We ran r2SCAN meta-GGA on Ba2Al2O5 (space group No. 74) and found that its energy of formation is -3.1 eV per atom.
We ran r2SCAN+rVV10 on spinel Ho2MgSe4 and found that its energy of formation is -2.0 eV per atom.